Ti2NbCN2 in I4mm
functional: WC
DOS near E_F (about ±0.2 eV): 0.320 states/eV per atom

(010) PtNiZn3 surface in C2/c, 13.6 Å film
functional: r²SCAN+rVV10
DOS near E_F (about ±0.2 eV): 0.287 states/eV per atom

(101) V5GaGe2 surface in I4/mcm, 4.3 Å film
functional: HSE06
DOS near E_F (about ±0.2 eV): 0.660 states/eV per atom

(11-20) RuIr2Si2 surface in P-3m1, 11.9 Å film
functional: r²SCAN
DOS near E_F (about ±0.2 eV): 0.646 states/eV per atom

(100) Ta3Al2 surface in P4/mbm, 13.8 Å film
functional: PBEsol
DOS near E_F (about ±0.2 eV): 0.600 states/eV per atom

(100) Hf2CuIn surface in I4/mmm, 6.6 Å film
functional: HSE06
DOS near E_F (about ±0.2 eV): 0.835 states/eV per atom

(010) Y2CoSi2 surface in C2/m, 6.1 Å film
functional: r²SCAN
DOS near E_F (about ±0.2 eV): 0.517 states/eV per atom
spin polarization ratio near the Fermi energy: -17.84 %
largest atomic spin magnetic moment: 1.516 Bohr magnetons

(110) Ag9Cu surface in P4/m, 18.0 Å film
functional: SCAN+rVV10
remark: doubtful
DOS near E_F (about ±0.2 eV): 0.270 states/eV per atom